Calculations on Si(OEt)4 adsorbed on fluorinated rutile TiO2(110), with 5.2 terminal F and 5.2 bridging F per nm² (not dissociated, surface concentration 0.87E14 cm-2) with HSE06-D3//r2SCAN+rVV10 (remark: not checked against measurements; depends on the slab's thickness; the surface is metastable, as it has a lower form; a bond of the surface opens) yield an adsorption energy (negative if bound) of -1.56 eV.